First-principles data

Task: estimate the PBEsol result for neutral C in an interstitial position (C_i) in Hf2S (dihafnium sulfide) (P6_3/mmc, No. 194) (Hf-rich environment, 24 atoms per supercell).
Answer: defect formation energy -1.86 eV